We ran r²SCAN with the gap of HSE06, with independent particles on chalcopyrite CaGeN₂ and found that its film's extinction coefficient k at 193 nm is 1.28 and its film's refractive index n at 193 nm is 2.89.

We ran r²SCAN, with independent particles on Ba6Ga2O (P21/c) and found that its film's extinction coefficient k at 193 nm is 1.03 and its film's refractive index n at 193 nm is 0.88.

When rhombohedral BrCaSbSr (R3m) is calculated with r²SCAN with the gap of HSE06, with independent particles, the film's extinction coefficient k at 193 nm is 1.47 and the film's refractive index n at 193 nm is 1.70.

When Bi2GeS4 (R-3m) is calculated with r²SCAN with the gap of HSE06, with independent particles, the film's extinction coefficient k at 193 nm is 1.93 and the film's refractive index n at 193 nm is 0.98.

When orthorhombic neodymium oxytungstate (P2₁2₁2₁) is calculated with r²SCAN+U with the gap of HSE06, with independent particles, the film's extinction coefficient k at 193 nm is 1.22 and the film's refractive index n at 193 nm is 2.18.

When monoclinic BaOs₃ReSi₄ (Cm) is calculated with r²SCAN, with independent particles, the film's extinction coefficient k at 193 nm is 1.92, the film's refractive index n at 193 nm is 1.95 and the thickness for an optical density of 3 at 193 nm is 55 nm.

When orthorhombic AsLaO (Cmcm) is calculated with r²SCAN, with independent particles, the film's extinction coefficient k at 193 nm is 1.84, the film's refractive index n at 193 nm is 1.90 and the thickness for an optical density of 3 at 193 nm is 58 nm.

We ran r²SCAN+U with the gap of HSE06, with independent particles on triclinic MgO₁₂W₄ (P1) and found that its film's extinction coefficient k at 193 nm is 1.36 and its film's refractive index n at 193 nm is 1.37.

We ran r²SCAN+rVV10 with the gap of HSE06, with independent particles on monoclinic O₆Sb₃Sc (P2₁) and found that its film's extinction coefficient k at 193 nm is 1.08 and its film's refractive index n at 193 nm is 2.37.

When ReB3 (P63/mmc) is calculated with r²SCAN, with independent particles, the film's extinction coefficient k at 193 nm is 2.11 and the film's refractive index n at 193 nm is 2.37.

We ran r²SCAN, with independent particles on orthorhombic B₂TaTi (Pmc2₁) and found that its film's extinction coefficient k at 193 nm is 2.13, its film's refractive index n at 193 nm is 2.15 and its thickness for an optical density of 3 at 193 nm is 49 nm.

We ran r²SCAN+rVV10, with independent particles on hexagonal Hg₃S₆TaW₂ (P6̄2m) and found that its film's extinction coefficient k at 193 nm is 2.05, its film's refractive index n at 193 nm is 2.11 and its thickness for an optical density of 3 at 193 nm is 51 nm.

We ran r²SCAN+rVV10 with the gap of HSE06, with independent particles on monoclinic GeIRb₂S₄Sb (P2₁) and found that its film's extinction coefficient k at 193 nm is 1.33 and its film's refractive index n at 193 nm is 2.24.

We ran r²SCAN, with independent particles on cubic HfLu₃Pt₄Sn₄ (P4̄3m) and found that its film's extinction coefficient k at 193 nm is 2.15, its film's refractive index n at 193 nm is 1.84 and its thickness for an optical density of 3 at 193 nm is 50 nm.

When cubic indium monochloride (Fm3̄m) is calculated with r²SCAN with the gap of HSE06, with independent particles, the film's extinction coefficient k at 193 nm is 1.81 and the film's refractive index n at 193 nm is 1.30.

When rhombohedral Li₂S₂ScSe₂Y (R3̄m) is calculated with r²SCAN with the gap of HSE06, with independent particles, the film's extinction coefficient k at 193 nm is 1.23 and the film's refractive index n at 193 nm is 2.27.

When MgIn3ON3 (Pmc21) is calculated with r²SCAN+rVV10 with the gap of HSE06, with independent particles, the film's extinction coefficient k at 193 nm is 1.13 and the film's refractive index n at 193 nm is 2.19.

When WFe2B3 (Cmcm) is calculated with r²SCAN, with independent particles, the film's extinction coefficient k at 193 nm is 2.06, the film's refractive index n at 193 nm is 2.24 and the thickness for an optical density of 3 at 193 nm is 51 nm.

We ran r²SCAN, with independent particles on hexagonal HfReSi (P6̄2m) and found that its film's extinction coefficient k at 193 nm is 2.06, its film's refractive index n at 193 nm is 1.98 and its thickness for an optical density of 3 at 193 nm is 51 nm.

We ran r²SCAN, with independent particles on tetragonal manganese monoboride (I4₁/amd) and found that its film's extinction coefficient k at 193 nm is 1.88, its film's refractive index n at 193 nm is 1.89 and its thickness for an optical density of 3 at 193 nm is 57 nm.

We ran r²SCAN+rVV10 with the gap of HSE06, with independent particles on rhombohedral Se₈Ta₅ (R3m) and found that its film's extinction coefficient k at 193 nm is 2.17, its film's refractive index n at 193 nm is 2.28 and its thickness for an optical density of 3 at 193 nm is 48 nm.

When monoclinic CsGeS₄Sb (P2₁) is calculated with r²SCAN+rVV10 with the gap of HSE06, with independent particles, the film's extinction coefficient k at 193 nm is 1.54 and the film's refractive index n at 193 nm is 2.20.

We ran r²SCAN with the gap of HSE06, with independent particles on KMgInS3 (Cmcm) and found that its film's extinction coefficient k at 193 nm is 1.19 and its film's refractive index n at 193 nm is 2.72.

We ran r²SCAN with the gap of HSE06, with independent particles on Y2AlTeSeBr3Cl2 (C2/c) and found that its film's extinction coefficient k at 193 nm is 1.16 and its film's refractive index n at 193 nm is 2.18.